Compound & Case & Method & Remark & Result \\
\hline
the reaction H2* → 2 H* on Mo(110) precovered with 1.7 (CH3)3CN per nm² & 1.75 nm² cell & r²SCAN+rVV10//rev-vdW-DF2 & the same calculation in rev-vdW-DF2 missed its lab check on clean surfaces' barriers & activation barrier from the adsorbed reactant 0.05 eV; reverse activation barrier from the separately adsorbed products 1.32 eV; energy of the transition state relative to the gas-phase reactant -0.43 eV \\
H-elimination step cyclo[C(CHCH3)CHCH(O)CHCH]* → cyclo[C(CCH3)CHCH(O)CHCH]* + H* on an Ru(10-11) slab & - & rev-vdW-DF2 & this method missed its lab check & activation barrier from the adsorbed reactant 0.40 eV \\
reaction CN* → C* + N* on Mo/Si-terminated tetragonal MoSi2(110) & - & optB88-vdW//rev-vdW-DF2 & the same calculation in rev-vdW-DF2 missed its lab check & activation barrier from the adsorbed reactant 1.35 eV \\
cleavage of bromine from surface-bound AlBr2, with AlBr and Br both staying adsorbed, on Al3Ti(110) terminated by aluminum & - & r²SCAN+rVV10//rev-vdW-DF2 & the same calculation in rev-vdW-DF2 missed its lab check & activation barrier from the adsorbed reactant 0.35 eV \\
CH2C(O)CHC(CH)O* → CH2C(O)CHCO* + CH* on Rh(111) & - & optB88-vdW//rev-vdW-DF2 & the same calculation in rev-vdW-DF2 missed its lab check & activation barrier from the adsorbed reactant 0.60 eV \\
surface reaction BO(ads) → B(ads) + O(ads) on Al/Rh-terminated RhAl(110) & - & optB88-vdW//rev-vdW-DF2 & the same calculation in rev-vdW-DF2 missed its lab check & activation barrier from the adsorbed reactant 1.82 eV \\
splitting of surface-bound SiBr3 into surface-bound SiBr2 and one bromine adatom on the silicon/titanium-terminated (131) face of C54 TiSi2 (a-axis shortest, c-axis longest) & - & rev-vdW-DF2 & this method missed its lab check; a reactant or product has no intact minimum; further bonds break past the saddle & activation barrier from the adsorbed reactant 0.08 eV \\
reaction Sc(Me-amd)3* → Sc(Me-amd)2* + Me-amd* on Al/Sc-terminated Al3Sc(111) & Me-amd: N,N'-dimethylacetamidinate & RPBE//rev-vdW-DF2 & the reactant is unbound in this method, so this means little & activation barrier from the adsorbed reactant 0.14 eV \\
the reaction CH3C(CH2)NCCHN* → CH2C(CH2)NCCHN* + H* on Ni-terminated δ-Ni2Si(100) (axes b < a < c) & - & RPBE//rev-vdW-DF2 & - & activation barrier from the adsorbed reactant 0.86 eV \\
decomposition of adsorbed Ir(acac)(CO) to adsorbed Ir(CO) and adsorbed acetylacetonate on the (111) surface of iridium & acac: acetylacetonate & r²SCAN+rVV10//rev-vdW-DF2 & the same calculation in rev-vdW-DF2 missed its lab check; the saddle has no imaginary mode on a rigid slab & activation barrier from the adsorbed reactant 0.64 eV \\
SiH3N(CH3)2* dissociation to SiH2N(CH3)2* + H* over the Ru/Si-terminated CsCl-type RuSi(110) slab & - & optB88-vdW//rev-vdW-DF2 & the same calculation in rev-vdW-DF2 missed its lab check; the saddle has no imaginary mode on a rigid slab; it probably has a faster way to split & activation barrier from the adsorbed reactant 0.11 eV; energy of the transition state relative to the gas-phase reactant -1.83 eV \\
decomposition of adsorbed CH3CCH to adsorbed CH3CC and adsorbed H on the nitrogen-terminated (10-11) face of ε-TaN & - & r²SCAN+rVV10//rev-vdW-DF2 & the same calculation in rev-vdW-DF2 missed its lab check & activation barrier from the adsorbed reactant 1.47 eV; energy of the transition state relative to the gas-phase reactant -2.41 eV \\
the reaction cyclo[CH(SiCl3)CHCHCHCH]* → cyclo[CH(SiCl2)CHCHCHCH]* + Cl* on Ni/Si-terminated NiSi(111) & - & rev-vdW-DF2 & this method missed its lab check & activation barrier from the adsorbed reactant 1.09 eV; energy of the transition state relative to the gas-phase reactant -0.85 eV \\
reaction Al(Me-amd)(CH3)2* → Al(Me-amd)(CH3)* + CH3* on Al-terminated RuAl(100) & Me-amd: N,N'-dimethylacetamidinate & optB88-vdW//rev-vdW-DF2 & the same calculation in rev-vdW-DF2 missed its lab check & activation barrier from the adsorbed reactant 0.93 eV; energy of the transition state relative to the gas-phase reactant -1.01 eV \\